{"compound": "Cu2 I3 Li1", "space_group": "Imm2, orthorhombic", "system": "gap: HSE06, wavelength: 589, thickness: 500", "method": "PBE with spin-orbit coupling, by independent particles and with the shift to HSE06's gap, where absorption reaches 1 per μm", "photon energy at α = 1 × 10⁴ cm⁻¹ including spin-orbit coupling (SOC) [eV]": 3.23}
{"compound": "Ge1 O6 Rb2 Te1", "space_group": "R3, rhombohedral", "system": "gap: HSE06, wavelength: 589, thickness: 500", "method": "PBE with spin-orbit coupling, by independent particles and with the shift to HSE06's gap, where absorption reaches 1 per μm", "remark": "by direct transitions alone, 0.56 eV above the indirect gap", "photon energy at α = 1 × 10⁴ cm⁻¹ including spin-orbit coupling (SOC) [eV]": 5.14}
{"compound": "Ag2 F4 Mg1", "space_group": "I4/mmm, tetragonal", "system": "gap: HSE06, wavelength: 589, thickness: 500", "method": "PBE with spin-orbit coupling, by independent particles and with the shift to HSE06's gap, where absorption reaches 1 per μm", "remark": "by direct transitions alone, 0.78 eV above the indirect gap", "photon energy at α = 1 × 10⁴ cm⁻¹ including spin-orbit coupling (SOC) [eV]": 4.10}
{"compound": "Ga3 In1 N4", "space_group": "P63mc, hexagonal", "system": "gap: G0W0, wavelength: 589, thickness: 500", "method": "r2SCAN with spin-orbit coupling, by independent particles and with the shift to G0W0's gap, where absorption reaches 1 per μm", "photon energy at α = 1 × 10⁴ cm⁻¹ including spin-orbit coupling (SOC) [eV]": 2.49}